LaScS$_{3}$ (Pnma)
functional: r2SCAN
formation energy: -2.39 eV/atom